formula; symmetry; method; result; measured
Mn2GeO6; P42/mnm; r2SCAN+U; "ρ_calc 5.53 g cm⁻³; signed distance to the hull of all other phases (positive above) 1 meV atom⁻¹"; -
HgV2O6; Pbcn; r2SCAN+U; "ρ_calc 6.46 g cm⁻³; signed distance to the hull of all other phases (positive above) 28 meV atom⁻¹"; -
rutile VO2; P42/mnm; r²SCAN; "ρ_calc 4.72 g cm⁻³; signed distance to the hull of all other phases (positive above) 14 meV atom⁻¹; energy of cohesion 6.08 eV/atom; electronic DOS g(E_F) 0.43 per eV per atom"; "density 4.65 g/cm³ (C4 (rutile type)); VO2 (monoclinic, P21/c): cohesive energy 5.9241 eV per atom (0 K)"
In5As3P2; Imm2; r2SCAN+rVV10; "ρ_calc 5.29 g cm⁻³; signed distance to the hull of all other phases (positive above) 3 meV atom⁻¹; energy of cohesion 3.31 eV/atom"; -
Bi2InMg2; P-3m1; r²SCAN; "ρ_calc 6.42 g cm⁻³; signed distance to the hull of all other phases (positive above) 77 meV atom⁻¹; energy of cohesion 2.24 eV/atom; electronic DOS g(E_F) 0.35 per eV per atom"; -
copper gallium disulfide (CuGaS2); Pca21; r²SCAN; "ρ_calc 4.41 g cm⁻³; signed distance to the hull of all other phases (positive above) -64 meV atom⁻¹; energy of cohesion 3.87 eV/atom"; CuGaS2 (gallite, I-42d): density 4.35 g/cm³ (calculated from X-ray cell)
scandium molybdate (Sc2Mo3O12); R-3c; r²SCAN; "ρ_calc 2.91 g cm⁻³; signed distance to the hull of all other phases (positive above) -67 meV atom⁻¹; energy of cohesion 6.14 eV/atom"; -
Nb4Ga2O13; C2/m; r²SCAN; "ρ_calc 4.83 g cm⁻³; signed distance to the hull of all other phases (positive above) 10 meV atom⁻¹; energy of cohesion 6.27 eV/atom"; -
YInTe4; I4/mcm; r2SCAN+rVV10; "ρ_calc 6.06 g cm⁻³; signed distance to the hull of all other phases (positive above) 146 meV atom⁻¹; energy of cohesion 3.58 eV/atom"; -
Rb2Fr2Se; R-3m; r²SCAN; "ρ_calc 3.29 g cm⁻³; electronic DOS g(E_F) 0.495 per eV per atom"; -
Ti2HfGeO8; I-42m; r²SCAN; "ρ_calc 6.53 g cm⁻³; energy of cohesion 6.55 eV/atom"; -
YCaAs2; R-3m; r²SCAN; "ρ_calc 4.49 g cm⁻³; signed distance to the hull of all other phases (positive above) 142 meV atom⁻¹; energy of cohesion 4.40 eV/atom; electronic DOS g(E_F) 0.68 per eV per atom"; -
Zn3Ta3N; Fd-3m; r²SCAN; "ρ_calc 12.93 g cm⁻³; signed distance to the hull of all other phases (positive above) 0 meV atom⁻¹; energy of cohesion 5.24 eV/atom; electronic DOS g(E_F) 0.52 per eV per atom"; -
Cr5Ho13Sb6O42; P1; r2SCAN+U; "ρ_calc 7.91 g cm⁻³; signed distance to the hull of all other phases (positive above) -4 meV atom⁻¹"; -
Ga2Fe6B; P-62m; r²SCAN; "ρ_calc 7.73 g cm⁻³; signed distance to the hull of all other phases (positive above) 21 meV atom⁻¹; energy of cohesion 4.57 eV/atom; electronic DOS g(E_F) 0.64 per eV per atom"; -
BaGe2PN5; Pna21; r2SCAN+rVV10; "ρ_calc 5.35 g cm⁻³; signed distance to the hull of all other phases (positive above) 33 meV atom⁻¹; energy of cohesion 4.90 eV/atom"; -
fluorite-type nickel disilicide; -; r²SCAN; "ρ_calc 4.89 g cm⁻³; signed distance to the hull of all other phases (positive above) -29 meV atom⁻¹; energy of cohesion 5.00 eV/atom; electronic DOS g(E_F) 0.27 per eV per atom"; density 4.8 g/cm³ (300 K)
MnYTe4; P4/nmm; r2SCAN+rVV10; "ρ_calc 5.90 g cm⁻³; signed distance to the hull of all other phases (positive above) 11 meV atom⁻¹; energy of cohesion 3.87 eV/atom; electronic DOS g(E_F) 0.12 per eV per atom"; -
AlGaZn2; R3m; r2SCAN+rVV10; "ρ_calc 6.16 g cm⁻³; signed distance to the hull of all other phases (positive above) 75 meV atom⁻¹; energy of cohesion 2.46 eV/atom; electronic DOS g(E_F) 0.31 per eV per atom"; -
NbTeOF7; Cm; r2SCAN+rVV10; "ρ_calc 3.96 g cm⁻³; signed distance to the hull of all other phases (positive above) 31 meV atom⁻¹; energy of cohesion 4.58 eV/atom"; -
BeTaSi; P63/mmc; r²SCAN; "ρ_calc 9.51 g cm⁻³; signed distance to the hull of all other phases (positive above) 167 meV atom⁻¹; energy of cohesion 5.77 eV/atom; electronic DOS g(E_F) 0.30 per eV per atom"; -
BeCuSe2; I-42d; r²SCAN; "ρ_calc 5.12 g cm⁻³; signed distance to the hull of all other phases (positive above) 72 meV atom⁻¹; energy of cohesion 3.69 eV/atom; electronic DOS g(E_F) 0.69 per eV per atom"; -
WTiLiO4; P4122; r2SCANh; "ρ_calc 7.00 g cm⁻³; signed distance to the hull of all other phases (positive above) 167 meV atom⁻¹"; -
Ir3AlBi2; P-62m; r²SCAN; "ρ_calc 13.76 g cm⁻³; signed distance to the hull of all other phases (positive above) 501 meV atom⁻¹; energy of cohesion 4.78 eV/atom; electronic DOS g(E_F) 0.35 per eV per atom"; -